Calculated properties

NiRu2TiSi4 (Pm) by DFT-PBEsol -> mean bond length between the Ti site and its 11 nearest neighbours 2.703 Å